r2SCAN predicts that Y2Rh2Cu15 [R-3m] has a plasma frequency of 3.59 eV, a rms Fermi velocity of 3.87 ×10⁵ m/s, a resistivity times mean free path of 16.7 ×10⁻¹⁶ Ω m², a lowest plasma frequency of 3.39 eV, a highest plasma frequency of 3.96 eV and a resistivity times mean free path along best axis of 14.7 ×10⁻¹⁶ Ω m².
r2SCAN shifted to the HSE06 gap predicts that Li4PtIrO6 [C2] has a refractive index at long wavelengths of 2.37, an electronic permittivity of 5.60, a refractive index at 589 nm of 1.94, a birefringence at long wavelengths of 0.317, a birefringence at 589 nm of 1.606 and an onset of direct absorption at 1 per μm of 1.78 eV.
r2SCAN predicts that Cs3LiCd2F9 [P-3m1] has a magnetisation of 0.046 T and a spin polarisation at Fermi level of -100 %.
HSE06 gives CsAcO2 [P6_3/mmc] a calculated least direct gap of 4.18 eV, a calculated band gap with spin-orbit coupling of 3.93 eV and a calculated least direct gap with spin-orbit coupling of 3.93 eV.
r2SCAN predicts that TaP4 [C2/c] has a mean Bader basin volume (Ta) of 14.3 Å³ and a mean Bader basin volume (P) of 18.0 Å³.
r2SCAN gives La4Ni2In5 [P2/m] an absorption of a small sphere in water (400 to 700 nm) of 19 μm²/μm³ and an absorption of a small sphere in water (700 to 1350 nm) of 5.4 μm²/μm³.
r2SCAN predicts that HfRuPtAl [I-4m2] has a formation energy of -1.0 eV/atom.
r2SCAN shifted to the HSE06 gap gives Na3PdIn2O6 [C2/m] a calculated onset above band gap of 0.12 eV, an onset of direct absorption at 10 per μm of 2.63 eV, a direct absorption at 589 nm of 0.00 per μm and an efficiency of an ideal solar cell 0.5 μm thick by direct absorption of 9.0 %.